DFT results

BaMg2Ga2 (I4/mmm, tetragonal) was studied in DFT (r2SCAN), where its ρλ figure of merit along the worst transport axis equals 19.0 ×10⁻¹⁶ Ω m².

Within DFT (r2SCAN), LaAuAsO (P4/nmm, tetragonal) is found to have a ρλ figure of merit along the worst transport axis of 43.0 ×10⁻¹⁶ Ω m².

ScMg3Co8 (P3m1, trigonal) was studied in DFT (r2SCAN), where its ρλ figure of merit along the worst transport axis equals 13.7 ×10⁻¹⁶ Ω m² and its spin polarization of the current equals 46 %.

Hf2ZrTaFe8 (P3m1, trigonal) was studied in DFT (r2SCAN), where its ρλ figure of merit along the worst transport axis equals 18.7 ×10⁻¹⁶ Ω m² and its spin polarization of the current equals 13 %.